[optB88-vdW] TiMo in Pm-3m, Zr substituting for Ti, 1 in 16 (remark: doubtful: it includes the strain energy of another functional's geometry): substitution energy = 0.39 eV
[r2SCAN+rVV10] W2Mo2Se7Te in #156, V_W^× defect (site 2 of 2), 36 atoms per supercell, pure elements as reference (remark: doubtful: it includes the strain energy of another functional's geometry): formation energy = 4.97 eV